r²SCAN run on manganese at a coherent Σ3 (111)[1-10] twin boundary in face-centered cubic copper, solute in place of Cu, solute density per area 3.01 nm⁻² (remark: the solute's site lies off the boundary plane) finished: shortest Mn-Cu distance = 2.53 Å, Bader charge of the Mn solute = 0.70 e, expansion normal to the boundary, relative to the clean one = 0.05 Å, magnetic moment of the Mn solute = 3.87 μB